Q: What does DFT (PBEsol) give for cubic B6Sr (Pm-3m, cubic) (-2.4% uniaxial strain parallel to [110])?
A: The total energy per atom referenced to zero strain is 4.254 meV per atom and the tension-positive uniaxial stress is -5.397 GPa.

Task: estimate the GFN1-xTB (tight binding) result for trigonal O2Ti (P3121, trigonal) (+0.8% uniaxial strain parallel to [1-100]).
Answer: total energy per atom referenced to zero strain 0.159 meV per atom and tension-positive uniaxial stress 0.376 GPa